First-principles data

With r2SCAN meta-GGA, we obtain for Sr2GaAl2 [C2/m] a D(E$_{F}$) of 0.49 per eV per atom.
Calculations on KCuAl2Cl8 [R-3] with r2SCAN+rVV10 yield a splitting of the top two valence bands of 0.00 eV.
With r2SCAN meta-GGA, we obtain for Ca$_{2}$RuPdSn$_{4}$ [Amm2, No. 38] (remark: metallic, and in good metals electrons carry most of the heat) a Pugh's ratio B/G of 1.95, a longitudinal acoustic velocity of 4.14 km s⁻¹, a speed of sound (transverse waves) of 2.29 km s⁻¹, a mean sound speed of 2.55 km s⁻¹, a θ$_{Debye}$ of 269 K and a κ$_{L}$,min of 0.61 W/m-K.
Calculations on IrNb$_{3}$S$_{8}$ [C2/m, No. 12] with r2SCAN+rVV10 yield a mean imaginary part of the interband dielectric function from 800 to 2500 nm of 12.
With r2SCAN shifted to the HSE06 gap, we obtain for Cm2SeF4 [R-3m] a direct absorption edge (α = 1 μm⁻¹) of 4.39 eV, a calculated optical absorption onset relative to E$_{g}$ of 0.00 eV, a direct absorption edge (α = 10 μm⁻¹) of 4.51 eV, a direct optical absorption coefficient α at λ = 589 nm of 0.00 per μm and a limiting efficiency of a 0.5-micrometre-thick solar cell based on the direct absorption spectrum of 0.0 %.
Calculations on CrNi5P [P4/mmm] with r2SCAN meta-GGA yield a volume scaling exponent of the magnetic moment of 0.58 and a B of 199 GPa.
With r2SCAN meta-GGA, we obtain for Pd$_{2}$CuSn [P4/mmm, No. 123] a 4d-projected electron count per Pd site in the occupied bands of 9.4, a centroid of the occupied Pd 4d PDOS (E$_{F}$ = 0) of -3.46 eV, a 3d-projected electron count per Cu site in the occupied bands of 9.8, a centroid of the occupied Cu 3d PDOS (E$_{F}$ = 0) of -2.81 eV, a 5s-projected electron count per Sn site in the occupied bands of 1.4 and a centroid of the occupied Sn 5s PDOS (E$_{F}$ = 0) of -8.22 eV.
With r2SCAN+rVV10 shifted to the HSE06 gap, we obtain for RbKBe$_{2}$Cl$_{6}$ [C2/c, No. 15] a static index of refraction (electronic only) of 1.56, an ion-clamped dielectric constant of 2.44, an index of refraction at 589 nm of 1.58, a zero-frequency electronic birefringence Δn(0) of 0.047, a birefringence (λ = 589 nm) of 0.049 and an Abbe number of 54.
Calculations on Zr$_{2}$TaGa$_{2}$ [P4/mbm, No. 127] with r2SCAN meta-GGA yield a Bader partial charge averaged over Zr sites of 1.35 e, a Bader partial charge averaged over Ta sites of 0.02 e and a Bader partial charge averaged over Ga sites of -1.36 e.
Calculations on Ti$_{6}$IrGa [Pm$\bar{3}$, No. 200] with r2SCAN meta-GGA yield a formation enthalpy of -0.47 eV/atom.
Calculations on RaSr2Te3 [P-3m1] with r2SCAN+rVV10 yield an average Bader volume per Ra atom of 33.6 Å^3, an average Bader volume per Sr atom of 21.1 Å^3 and an average Bader volume per Te atom of 55.1 Å^3.
Calculations on Sc$_{2}$NiAuC [P4/mmm, No. 123] with r2SCAN meta-GGA yield an ε′(633 nm) of 2.2 and an absorptive part ε$_{2}$ of the complex permittivity for 633 nm light of 14.